rev-vdW-DF2 gives an ordered monolayer of the silanetriol C10H7F17O3Si (O-H* + R-Si(OH)3 → O-Si(OH)2R* + H2O, R = 1H,1H,2H,2H-perfluorodecyl) on hydroxylated rutile SnO2(110), with 4.7 terminal OH and 4.7 bridging OH per nm² (3.11 molecules per nm², 2 per cell) (remark: this kind of calculation missed its lab check; sensitive to the slab's thickness; such tilts were far too large; the silanes aren't cross-linked) a mean tilt of the tails from the surface normal of 37.5 degrees.